First-principles data

We ran r2SCAN+rVV10 on FeUN<sub>2</sub>Br<sub>2</sub> (No. 63) (remark: the magnetic order is undecided) and found that its total magnetic moment per atom is 0.0 μB/atom. We ran r2SCAN on HfIrPd<sub>2</sub> (No. 123) and found that its total magnetic moment per atom is 0.0 μB/atom. When Rb<sub>2</sub>AgFeF<sub>6</sub> (No. 225) is calculated with HSE06, the total magnetic moment per atom is 0.0 μB/atom. When Pt<sub>4</sub>AlSi (No. 11) is calculated with r2SCAN, the total magnetic moment per atom is 0.0 μB/atom. When C15 PrPt<sub>2</sub> is calculated with PBE (remark: 4f moments left out), the total magnetic moment per atom is 0.0 μB/atom. When HfRuSi (No. 189) is calculated with PBE, the total magnetic moment per atom is 0.0 μB/atom. When GaSe (No. 186) is calculated with PBE, the total magnetic moment per atom is 0.0 μB/atom. When MnO<sub>2</sub> (No. 12) is calculated with r2SCAN+U (remark: the magnetic order is undecided), the total magnetic moment per atom is 0.7 μB/atom. We ran r2SCAN on BaAgPdRuO<sub>5</sub> (No. 47) and found that its total magnetic moment per atom is 0.0 μB/atom. When alpha-LiFeO2-type LiInO<sub>2</sub> is calculated with r2SCANh, the total magnetic moment per atom is 0.0 μB/atom. We ran PBE on Cs<sub>2</sub>Mn<sub>3</sub>Se<sub>4</sub> (No. 72) and found that its total magnetic moment per atom is 0.0 μB/atom. We ran r2SCAN+U on CoReO₄ (#65) and found that its total magnetic moment per atom is 0.0 μB/atom. We ran r2SCAN+U on NaNiMoF<sub>6</sub> (No. 146) and found that its total magnetic moment per atom is 0.0 μB/atom. When Li<sub>2</sub>PtO<sub>3</sub> (No. 12) is calculated with r2SCAN+rVV10, the total magnetic moment per atom is 0.0 μB/atom. We ran r2SCAN+rVV10 on RbK4Cl5 (Cmmm) and found that its total magnetic moment per atom is 0.0 μB/atom. We ran r2SCAN on KNi4Te2Se2 (I4/mmm) and found that its total magnetic moment per atom is 0.0 μB/atom. We ran r2SCAN+rVV10 on Rb2W3Mo3S6 (P-6) and found that its total magnetic moment per atom is 0.0 μB/atom. We ran PBEsol on AgCuS (No. 62) and found that its total magnetic moment per atom is 0.0 μB/atom. When K<sub>3</sub>Nb<sub>3</sub>O<sub>6</sub>(BO<sub>3</sub>)<sub>2</sub> (No. 157) is calculated with r2SCANh, the total magnetic moment per atom is 0.0 μB/atom. We ran PBE on NiSiSe (No. 198) and found that its total magnetic moment per atom is 0.0 μB/atom. We ran r2SCAN on Lu<sub>2</sub>Fe<sub>3</sub>Al (No. 194) and found that its total magnetic moment per atom is 0.0 μB/atom. We ran HSE06 on BaCaLu2O5 (Cmcm) and found that its total magnetic moment per atom is 0.0 μB/atom. We ran r2SCAN+U on Cr3V2O10 (C2/m) and found that its total magnetic moment per atom is 0.5 μB/atom. We ran r2SCAN+D3 on monoclinic SrBiO<sub>3</sub> and found that its total magnetic moment per atom is 0.0 μB/atom. When KFeO<sub>2</sub> (No. 19) is calculated with r2SCAN+U, the total magnetic moment per atom is 0.0 μB/atom. When LaGeSb (Cmcm) is calculated with r2SCAN, the total magnetic moment per atom is 0.0 μB/atom. When Ti<sub>3</sub>Fe<sub>3</sub>C (No. 227) is calculated with r2SCAN, the total magnetic moment per atom is 0.7 μB/atom. When CsAu<sub>2</sub>TaTe<sub>4</sub> (No. 3) is calculated with r2SCAN, the total magnetic moment per atom is 0.0 μB/atom. We ran r2SCAN on ZrPtAl (No. 62) and found that its total magnetic moment per atom is 0.0 μB/atom. When PrAl₃C₃ (#194) is calculated with r2SCAN+rVV10 (remark: 4f moments left out), the total magnetic moment per atom is 0.0 μB/atom. When LaRu<sub>2</sub>As<sub>2</sub> (No. 139) is calculated with PBE, the total magnetic moment per atom is 0.0 μB/atom. When Cs<sub>3</sub>Co<sub>2</sub>Fe<sub>2</sub>O<sub>8</sub> (No. 5) is calculated with r2SCAN+U, the total magnetic moment per atom is 0.1 μB/atom.